compound, space group, case, theory, remark, result
a free-standing (101) film of 6 cation layers cut from tetragonal (P42/nmc) Hf0.5Zr0.5O2, -, "indexed on a 3.6 × 3.6 × 5.2 Å cell, Hf and Zr in alternate planes, bare, doped with 2 Nd for Hf and 1 O vacancy per 45 Å² cell, dopants in the outermost cation layer", r2SCAN+rVV10, not checked against measurements; the doped film is only metastable; the k-mesh can miss a band edge; 4f levels left out, ionization energy of the surface near the dopants 6.86 eV; ionization energy at the surface far from the dopants 7.15 eV; electron affinity of the surface near the dopants 2.48 eV; χ (surface far from the dopants) 2.77 eV; computed VBM–CBM gap (counting any surface states) 4.4 eV
baddeleyite-type hafnium dioxide, -, "Sn–Cu defect pair (Sn_{Hf}–Cu_{i}), charge 0, spin 1/2, about C1 symmetry, nucleus: Hf with 7 O at 2.02 to 2.26 Å, 3.91 Å from the atom with the most spin", PBEsol on HSE06 geometries, this charge is never the stable one, atomic spin population (Voronoi partitioning) 0.014 electrons
clean α-Al2O3(0001) surface, -, "gain peak (mostly the antisymmetric C-H stretch of CH3 bonded to Si) in the infrared difference spectrum (after less before, reacting groups only, field normal to the surface, 20 cm-1 line width) of the step SiMe2(NMe2)2 → SiMe2(NMe2)* + NMe2*, supercell cross-section 1.4 nm²", r2SCAN+rVV10, "such values missed their lab check in r2SCAN+rVV10; other bonds also changed, which the equation doesn't show; the product may have lower forms", harmonic frequency 3127 cm^-1
HfSiO4, I41/amd, "Si on Hf's site next to Ti on Hf's site, charge 0", r2SCAN, -, Bader charge of one O atom 1.1 Å from the defect center -1.59 e; Bader charge of one O atom 1.6 Å from the defect center -1.36 e; Bader charge of one Si atom 2.0 Å from the defect center 3.19 e; Bader charge of one O atom 2.4 Å from the defect center -1.57 e; Bader charge of one O atom 2.6 Å from the defect center -1.45 e; Bader charge of one O atom 2.7 Å from the defect center -1.47 e
beta-gallia, "C2/m, monoclinic", "Al–Fe defect pair (AlGa–FeGa), charge +1, spin 2, on the Ga site with 6 O at a mean 2.00 Å and the Ga site with 6 O at a mean 2.00 Å, about C1 symmetry", DD-PBE0 on HSE06 geometries, the ground state is unsure, total spin population on the Al atoms 0.00 electrons; total spin population on the Fe atoms 3.67 electrons; total spin population on the Ga atoms 0.03 electrons; total spin population on the O atoms 0.30 electrons
gaseous YCl3(NMe3), -, name: trichloro(trimethylamine)yttrium, ωB97M-V without VV10//ωB97X-D3(BJ), not checked against measurements, mean static electronic polarizability volume α′ 18.5 Å³
zinc blende gallium(III) arsenide, "F-43m, cubic", "Si–Te defect pair (SiAs–TeAs), charge 0, Cs symmetry, local vibrational mode: the highest of 3", r2SCAN, -, "harmonic vibrational frequency 406 cm^-1; harmonic vibrational frequency (64-site supercell, single k-point) 410 cm^-1; ω_harm (defect ²⁸Si → ³⁰Si) 395 cm^-1"
amorphous InZnO_x (In/Zn = 1/2), -, "O atom (bonded to 1 In and 3 Zn at 1.99 to 2.11 Å), no defects, quench #4", r2SCAN with semicore states, "such values missed their lab check; a learned potential made the glass; the sign means little, as η is near 1", NQCC C_Q for ¹⁷O 2.64 MHz
an extra Mo atom in amorphous Y2O3, -, mean over cells' lowest sites, r2SCAN+rVV10 on r2SCAN geometries, not checked against measurements; a learned potential made the glass; an electronic state is unsure, ε(3+/2+) − E_v 2.79 eV; ε(2+/+) − E_v 2.94 eV
MoBr3(ads) → MoBr2(ads) + Br(ads) on hexagonal MoSi2(10-11) (Si termination), -, -, harmonic transition-state theory on RPBE//rev-vdW-DF2, the surface itself rearranges, "log10 of the rate constant of the forward reaction in s⁻¹ at 200 °C 10.0; log10 of the rate constant of the forward reaction in s⁻¹ at 300 °C 10.5; log10 of the rate constant of the forward reaction in s⁻¹ at 400 °C 10.8; 300 °C reverse rate constant per site at unit coverages, log10(k/s⁻¹) 5.4"
α-cristobalite SiO2(101) with 4.9 single silanols per nm², -, "band of the O-H stretch of weakly hydrogen-bonded OH bonded to Si (3 modes per cell) at the reacting site after the step O-SiMe3* + WF6 → O-WF5* + SiMe3F (earlier: SiMe3(NMe2) binds at O-H and loses NMe2 as HNMe2), 1.6 nm² cell", r2SCAN+rVV10, the product may have lower forms, mean bond length ⟨r⟩ of the stretching bonds 0.965 Å; Cartesian force constant of the bonded pair projected onto the bond axis 48.4 eV/Å²; d_HB(H···F/O) 2.45 Å
titanium disilicide (TiSi2), "Cmcm, orthorhombic", "Al in solid solution, rich limits from the elemental reference phases or the onset of spontaneous vacancy formation, neglecting secondary compound phases", optB86b-vdW on r2SCAN geometries, the same calculation in r2SCAN missed its lab check, "activation energy for Si-vacancy-mediated diffusion at equilibrium under Ti-rich conditions, referenced to the most stable site 0.71 eV; equilibrium E_a for Si-vacancy-assisted diffusion from the ground-state site, Si-rich 1.56 eV"
amorphous In-Ga-Zn-O (In:Ga:Zn = 3:2:1), -, "In atom (bonded to 5 O; to 6 O without the defect; 2.89 Å from the defect) at interstitial H (charge -1; as a hydroxyl; nearest metals Ga at 2.5 Å, Ga at 2.6 Å, Ga at 2.6 Å, In at 2.8 Å and In at 2.8 Å)", r2SCAN, "not checked against measurements; a learned potential made the glass; it may ionize in a larger cell; metals trap two of the electrons, and in HSE06 such forms are almost never as stable as charge +1; includes a lasting rearrangement of the glass; without the cell's charged background, about 0.2 eV higher per unit of positive charge; with the core hole its sign may differ", "initial-state In 1s core-level shift (CLS) from the mean In binding energy in the defect-free film 0.44 eV; ΔE_B(In 1s, initial state) with respect to the same site in the defect-free cell 0.06 eV"
gas-phase reaction Al(C2H5)2(CH3O) + CH3OH → Al(C2H5)(CH3O)2 + C2H6, -, -, ωB97X-D3(BJ), -, r(Al–O) for the bond formed in the first product 1.69 Å; Mayer bond order (MBO) of the newly formed Al–O bond in the first product 1.16; Hirshfeld partial charge on the Al atom of the first product 0.65 e; new H–C bond length in the second product 1.10 Å; H–C Mayer bond order in the second product (new bond) 0.98
diamond cubic elemental silicon, "Fd-3m, cubic", "S–F defect pair (S_{Si}–F_{i}), charge 0, spin 1/2, about Cs symmetry, nucleus: Si with 1 S at 2.31 Å and 3 Si at 2.33 to 2.36 Å, with the most spin, mean of 2 alike", HSE06, probably depends on the cell's size; sensitive to the k-mesh, atomic spin population (Voronoi partitioning) 0.067 electrons; atomic s spin population ρ_s (PAW sphere) 0.001 electrons; spin-up minus spin-down p occupation in the atom's PAW sphere 0.019 electrons; d-projected spin magnetization within the atom's PAW sphere 0.001 electrons
amorphous In-Ga-Zn-O (In:Ga:Zn = 1:4:1), -, "Zn atom (neighbours O at 2.00, 2.01 and 2.06 Å; H at 1.64 Å; nearest metal Ga at 2.74 Å; 1.64 Å from the defect) at interstitial H (charge -1; as H on metal; nearest metals Zn at 1.6 Å, Ga at 1.8 Å, Ga at 2.4 Å, Ga at 2.8 Å and Ga at 2.9 Å)", HSE06 on r2SCAN geometries, "such values missed their lab check; a learned potential made the glass; usually not the lowest form at this charge; includes a lasting rearrangement of the glass; the sign means little, as η is near 1", ⁶⁷Zn quadrupole coupling C_Q (eQV_zz/h) -24.3 MHz; asymmetry parameter of the nuclear quadrupole interaction 0.96